Simulation summary

Compound  Space group  Method  Remark  ΔE_mix vs. Pm3̄m ScZr₃O and Pm3̄m ScZr₃S [meV atom⁻¹]
Sc₂Zr₆SO  No. 225  SCAN  doubtful: it includes the strain energy of another functional's geometry  -59.15